{"compound": "(100)-oriented tetragonal Ga2CuPtCa surface", "space_group": "P4/nmm", "system": "6.4 Å slab", "method": "PBEsol", "remark": "doubtful", "near-Fermi-level density of states (DOS, window half-width ≈ 0.2 eV) [states/eV per atom]": 0.386}
{"compound": "orthorhombic Al3Cu4Ag", "space_group": "Pmma", "system": "Au_Ag, sublattice concentration 1/4", "method": "HSE06", "substitution energy [eV]": -0.6}
{"compound": "NbRhPtCu", "space_group": "I-4m2", "system": "(100) surface, 5.9 Å film", "method": "r²SCAN", "surface energy γ [J/m2]": 2.7}
{"compound": "(110)-oriented tetragonal CuAgW surface", "space_group": "I4mm", "system": "13.5 Å slab", "method": "r²SCAN", "near-Fermi-level density of states (DOS, window half-width ≈ 0.2 eV) [states/eV per atom]": 0.618}
{"compound": "tetragonal SnIn4Ag15", "space_group": "P4/mmm", "system": "neutral V_In (site 1 of 2), supercell size: 40 atoms", "method": "PBEsol", "near-Fermi-level density of states (DOS, window half-width ≈ 0.4 eV) [states/eV per atom]": 0.301}
{"compound": "(111)-oriented cubic In2Mg6N surface", "space_group": "Fm-3m", "system": "20.4 Å slab", "method": "r²SCAN", "surface energy γ [J/m2]": 0.6}
{"compound": "(001)-oriented monoclinic NbRhO4 surface", "space_group": "P2/c", "system": "12.8 Å slab", "method": "BLYP", "remark": "doubtful: it includes the strain energy of another functional's geometry", "surface energy γ [J/m2]": 1.1}
{"compound": "Zr4MoGe3", "space_group": "I4/mcm", "method": "HSE06", "enthalpy of formation [eV atom⁻¹]": -0.8}